Simulation summary

[scalar-relativistic r2SCAN] an isolated pair of neutral Cu and Rh atoms, lowest electronic state found, classical scattering by the repulsive part of the potential, by centre-of-mass energy (remark: not checked against measurements): transport cross-section σ_tr at E = 100 eV = 3.96 Å², transport cross-section σ_tr at E = 300 eV = 2.52 Å², transport cross-section σ_tr at E = 1000 eV = 1.41 Å², transport cross-section σ_tr at E = 3000 eV = 0.773 Å²
[scalar-relativistic LDA] scandium–cesium neutral-atom pair in isolation, lowest state found, classical two-body scattering using the repulsive portion of V(R), COM collision energy (remark: not checked against measurements): transport cross-section σ_tr at E = 100 eV = 4.98 Å², transport cross-section σ_tr at E = 300 eV = 2.96 Å², transport cross-section σ_tr at E = 1000 eV = 1.48 Å², transport cross-section σ_tr at E = 3000 eV = 0.749 Å²